{"formula": "Ni3Ag5", "sg": "Cmmm", "xc": "SevenNet-l3i5 (machine-learned potential)", "E_f [eV/atom]": 0.24}
{"formula": "Pt₂Ag₇", "sg": "P6̄2m, no. 189", "xc": "r²SCAN", "electronic density of states near the Fermi level (within about 0.4 eV) [states/eV per atom]": 0.338}
{"formula": "Sn2Ge3SeTe4", "sg": "Imm2", "case": "(010) surface, 12.0 Å film", "xc": "r²SCAN", "remark": "doubtful: it includes the strain energy of another functional's geometry", "surface energy γ [J/m2]": 0.10}
{"formula": "Cd₄Hg₃Te₇", "sg": "C2, no. 5", "case": "S_Te center (site 5 of 7), 1/14 substitution", "xc": "HSE06", "substitutional energy [eV]": -0.15}
{"formula": "MgIn₂Po₄(101) surface", "sg": "I4̄2m, no. 121", "case": "slab thickness = 11.4 Å", "xc": "PBEsol", "surface energy γ [J/m2]": 0.33}
{"formula": "GdRu₄Sn₆(001) surface", "sg": "I4̄2m, no. 121", "case": "slab thickness = 9.8 Å", "xc": "r²SCAN", "electronic density of states near the Fermi level (within about 0.2 eV) [states/eV per atom]": 0.579, "spin polarization near EF [%]": -2.64, "largest local spin magnetic moment μ_spin [μB]": 6.861}
{"formula": "YNi₂Ga", "case": "(112̄0)-oriented film, ~12 Å thick, indexed on the ordered crystal's axes, outermost Ga replaced by Al", "xc": "MVS", "electronic density of states near the Fermi level (within about 0.2 eV) [states/eV per atom]": 0.705}
{"formula": "Ti₃Mo₂Al₂C₃", "sg": "R3m, no. 160", "case": "V_Al× center (next to 6 Al and 6 Ti), 40-atom cell, chemical potentials of the pure elements", "xc": "GAM", "remark": "doubtful: it includes the strain energy of another functional's geometry", "defect formation energy [eV]": 4.52}
{"formula": "Y₃Zr₃TaN₈", "sg": "R3̄m, no. 166", "case": "Y_Zr× center, 30-atom cell, chemical potentials of the pure elements", "xc": "PBEsol", "defect formation energy [eV]": 0.66}
{"formula": "MnRh₆Cd₄In", "sg": "Amm2, no. 38", "xc": "r²SCAN", "average distance between Cd and its 8 nearest neighbours [Å]": 2.760}
{"formula": "InGa2Al4P7", "sg": "Imm2", "case": "neutral P vacancy (site 6 of 7), 28-atom cell, from the pure elements", "xc": "PET-OMat-S (machine-learned potential)", "defect formation energy [eV]": 2.72}
{"formula": "CdZnSi2As4", "sg": "I-4", "xc": "r²SCAN", "hole eff. mass (directional harmonic avg.) [m₀]": 0.202, "VRH shear modulus G [GPa]": 40.78, "Young's modulus (Voigt–Reuss–Hill average) [GPa]": 102.9, "single-crystal elastic constant C11 [GPa]": 111.7, "single-crystal elastic constant C12 [GPa]": 50.47, "single-crystal elastic constant C13 [GPa]": 55.26}